Al2TeSe4 [I4/m] (-3% uniaxial strain along [110], other dimensions held) was studied in DFT-PBEsol, where its lowest optical-branch frequency at the BZ center (negative for an imaginary mode) equals 93.09 cm^-1, its direction-averaged optical dielectric constant equals 10.08 and its directionally averaged long-wavelength refractive index equals 3.175.

RbSbO2 [#15] was studied in DFT-r2SCAN, where its lattice constant a equals 7.998 angstrom, its cell length b equals 9.012 angstrom, its unit-cell parameter c equals 5.586 angstrom, its ρ equals 4.720 g cm⁻³, its mean nearest-neighbor separation equals 2.188 angstrom and its lattice angle β of the conventional cell equals 123.3 °.